- Sr-Al compound Sr5Al9 (#166): r2SCAN states at the Fermi level 0.41 per eV per atom